4H-SiC, P incorporated on the C sublattice adjacent to Cl incorporated on the C sublattice, 4H polytype, charge -1, spin 1/2, on the hexagonal site of C and the quasi-cubic site of C, about C1 symmetry, nucleus: Si with 3 C at 1.83 to 1.84 Å and 1 Cl at 2.38 Å, with the most spin by PBEsol on HSE06 geometries (remark: probably depends on the cell's size) -> net spin on the atom (in its Voronoi cell) 0.189 electrons
HfO2 (space group Pca21), La on Hf's site next to a vacancy of O, charge 0, spin 1/2, on the O site with 3 Hf at a mean 2.10 Å, about C1 symmetry, nucleus: Hf with 7 O at 2.02 to 2.26 Å, 3.5 Å from the atom with the most spin by PBEsol on HSE06 geometries (remark: the electron may be partly the host's own) -> net spin on the atom (in its Voronoi cell) 0.009 electrons